First-principles data

[r²SCAN] B2 Si1 V5 (I4/mcm), (100) biaxial strain, ε = +1.6%: near-Fermi-level density of states (DOS, window half-width ≈ 0.4 eV) = 0.442 states/eV per atom, total energy per atom referenced to zero strain = 9.189 meV/atom, mean biaxial stress (tension positive) = 8.132 GPa
[r²SCAN] C5 Si4 Zr2 (R-3m): near-Fermi-level density of states (DOS, window half-width ≈ 0.4 eV) = 0.198 states/eV per atom